Computed values

## Sc-site Co at the commensurate Al3Sc(111)/TaN(0001) heterointerface, with TaN in the WC structure type and Ta-terminated, one solute atom per 0.87 nm², with TaN strained -1.6% and -1.6% to fit a 1:4 surface-cell match at 0° rotation
RPBE results
remark: not checked against measurements; an idealized interface, with no sites tried inside the TaN
min E_seg vs. substitutional solute in bulk Al3Sc (E_seg < 0: segregation favored): -0.40 eV

## amorphous In-Zn oxide (In:Zn = 2:1), In atom (bonded to 5 O; to 6 O without the defect; 3.60 Å from the defect) at interstitial H (charge -1; as a hydroxyl; nearest metals In at 2.4 Å, In at 2.7 Å, In at 2.7 Å, In at 2.8 Å and Zn at 2.8 Å)
DFT-r2SCAN results
remark: not checked against measurements; a learned potential made the glass; the structure isn't a minimum in HSE06; it may ionize in a larger cell; metals trap two of the electrons, and in HSE06 such forms are almost never as stable as charge +1; without the cell's charged background, about 0.2 eV higher per unit of positive charge; with the core hole its sign may differ
initial-state chemical shift of the In 1s binding energy from its mean in the defect-free film: 0.05 eV
initial-state indium 1s core-electron binding energy minus that of the same atom without the defect: 0.43 eV

## α-cristobalite SiO2(101) with 4.9 single silanols per nm², band of the bend of OH bonded to Si (mixed with the motion of the slab's own bonds; one mode per cell) at the reacting site before the step O-HfCl3* + H2 → O-HfHCl2* + HCl (earlier: HfCl4 binds at O-H and loses Cl as HCl), 1.6 nm² cell
DFT-PBEsol results
remark: such values missed their lab check in r2SCAN+rVV10; less sure, as it couples to atoms that were held
harmonic frequency: 837 1/cm

## the reaction RuCl2(CO)3* → RuCl2(CO)2* + CO* on Ru(0001) precovered with 7.9 O per nm², 1.02 nm² cell
RPBE//rev-vdW-DF2 results
energy barrier for the surface reaction from the adsorbed initial state: 0.52 eV
transition-state energy referenced to the vapour-phase reactant: 0.18 eV
E_TS(covered) − E_TS(clean), both relative to the gas phase: 2.68 eV

## amorphous In-Ga-Zn oxide (In:Ga:Zn = 2:1:2), H atom (neighbours Ga at 1.59 Å (which has 3 O), Zn at 1.76 Å (3 O); nearest O at 2.61 and 2.67 Å) at an O vacancy with one H 3.3 Å away (charge 0; as H on metal; the missing O was bonded to 1 In, 1 Ga and 1 Zn; the metals nearest to the vacant site are In at 1.7 Å, Zn at 2.1 Å, In at 2.2 Å, Ga at 3.4 Å and In at 3.5 Å)
HSE06 on r²SCAN geometries results
remark: not checked against measurements; a learned potential made the glass; this form is never the stable one in HSE06
isotropic part of the ¹H hyperfine tensor: 2.6 MHz
principal value of A(¹H) with the smallest magnitude: 1.4 MHz
principal value of A(¹H) with the second-largest magnitude: 1.7 MHz
¹H hyperfine coupling tensor principal component (largest in magnitude): 4.8 MHz

## PtCl2(CO)2* → PtCl(CO)2* + Cl* elementary reaction on Si-terminated PtSi ((011) facet, axes b < a < c) with an I precoverage of 5.7 per nm², slab cell with a surface area of 1.58 nm²
harmonic transition-state theory on optB88-vdW//rev-vdW-DF2 results
remark: the same calculation in rev-vdW-DF2 missed its lab check on clean surfaces' barriers; the barrier may be far too high, as the top wasn't joined to the reactant; any barrier to entering the layer is left out; no saddle, as the path falls straight to the products; may be too fast, as any rise to the separated fragments isn't counted
log₁₀ of the reaction probability per gas-surface collision at 300 °C, without blocking by the layer: -6.0

## wurtzite aluminum nitride, S atom occupying a N lattice site, μ_tot(q = +1) = 0 μB, μ_tot(q = 0) = 1 μB
DFT-HSE06 results
ΔQ (+1/0): 1.87 amu^½ Å
largest shift in atomic position between the relaxed +1 and 0 charge states: 0.21 Å

## BaZrO3 perovskite with 2 Er on Zr sites and 1 oxygen vacancy per 8 f.u., lowest-energy ordering among those sampled, stress-free, SG Pmm2, pseudocubic lattice parameters a ≤ b ≤ c, single domain at 0 K under clamped (fixed-strain) conditions
DFT (LDA) results
remark: not checked against measurements; the cell is polar, so this may be a frozen ferroelectric's response
effective dielectric constant along the a axis over a ±1 MV/cm field range: 42.9
P_a(1 MV/cm) − P_a(0): 3.71 μC/cm2
W_st (1 MV/cm, E ∥ a): 1.85 J/cm³

## near-interface Si dangling bond with three O neighbours in SiO2/Si(001) (model 2), 2.6 Å into the amorphous SiO2 from interface 1, total charge 0, reaction: Si• + H2S → Si-SH + H
r²SCAN+rVV10 + transition-state theory with a kT/h prefactor results
remark: one path at one site in one model; the bonds that change differ from those named; the released atom ends up bonded, not free; not checked against measurements
log10 k_r (s⁻¹, ZPE-corrected, T = 125 °C): -1.3
log10 k_r (s⁻¹, ZPE-corrected, T = 400 °C): 4.8

## Ti(CH3) adsorbed on the (131) surface of C54-phase TiSi2 with mixed Si/Ti termination (lattice parameters a < b < c)
rev-vdW-DF2 results
net QTAIM charge on the adsorbate: 0.50 e
work function shift on adsorption at 1 adsorbate per 1.11 nm²: -0.42 eV
highest harmonic vibrational frequency of the adsorbate: 2909 1/cm

## β-Si3N4(0001) with 6.0 Cl and 6.0 NH per nm², etch step (*N)2SiCl2 + HCl(g) → (*N)SiCl3 + *NH (HCl breaking the Si-N back bond; once the site has reacted with 1 HCl; the site also has a dative bond to *NH2), 1.50 nm² cell
HSE06-D3(BJ)//r²SCAN+rVV10 results
remark: r2SCAN+rVV10 missed its lab check on barriers; a barrierless path may exist; a higher saddle may lie on the way; includes the relief of any strain from the step before; other bonds change too; the saddle covers only a later part of the step
E_act (measured from the beginning of the reaction pathway): 4.14 eV
transition-state energy relative to the separated reactants: 2.02 eV

## V_OH defect (one H inside an O vacancy) in a-In-Sn-Zn-O with In:Sn:Zn = 4:1:1, q = +1, d(H–In) = 2.16, 2.20 Å, d(H–Sn) = 2.21 Å, nearest H···O = 2.63 Å
DFT-r2SCAN results
remark: a learned potential made the glass; this method's wavenumbers just missed their lab check
top harmonic frequency among the H vibrations: 950 1/cm
Bader net charge on hydrogen: -0.52 e